## GeSi2C2 (R3m), at 4.5 GPa
rev-vdW-DF2 results
lattice parameter a: 2.876 Å
cell length c: 51.73 Å
mass density: 4.110 g/cm³
mean distance to the closest neighbouring atom: 1.896 Å
min. Si–1NN distance: 1.802 Å
longest Si–neighbour distance in the first coordination sphere: 1.955 Å

## Ir2 Si2 Th1 (P4/nmm), +1.5% biaxial strain in the (001) plane
PBEsol results
volume: 17.3 Å3/atom

## C2 Si1 Ti1 (P3m1)
r2SCAN results
mass density: 3.550 g/cm³
mean distance to the closest neighbouring atom: 1.939 Å
lattice parameter a: 3.189 Å
cell length c: 15.93 Å
⟨d⟩ from the Ti site to its 4 NNs: 2.008 Å

## Mg4S2SeTe (P3m1), -1.5% biaxial strain in the (0001) plane
GW (G0W0 from PBE) results
computed band-gap energy: 2.48 eV

## tetragonal LaOBiS2
SevenNet-l3i5+D3(BJ) (machine-learned potential) results
E_f: -1.89 eV atom⁻¹

## PtSi (P63mc)
SCAN results
remark: doubtful: it includes the strain energy of another functional's geometry
E − E(Pnma): 317.4 meV atom⁻¹

## WCrN (P4/nmm)
MACE-MPA-0 (machine-learned potential) results
remark: without LO-TO splitting
top zone-centre optical mode: 456 cm⁻¹

## Fe5Co2PdNi2 (P4/mmm), -0.75% uniaxial strain along [001]
PBE results
mean density of states in a window of roughly ±0.2 eV centred on E_F: 1.125 states/eV per atom
spin polarization P close to the Fermi level: -74.77 %
highest spin moment of any atom: 2.875 μB
σ_uniaxial (tensile > 0): -1.013 GPa

## Cd3 S1 Se2 (Cm), -1.5% uniaxial strain along [001]
vdW-DF-C09 results
average electron effective mass: 0.08 mₑ

## C1 Ge7 Si8 (C2)
GLLB-SC results
hole conductivity effective mass (directional harmonic mean): 0.236 mₑ

## K1 La1 O6 Sn2 (P4/mmm), at 7.5 GPa
CHGNet 0.3.0 (machine-learned potential) results
volume: 13.3 Å3/atom

## Nb1 O6 Sb1 Sr2 (P4/mmm)
r2SCAN results
volume: 14.2 Å3/atom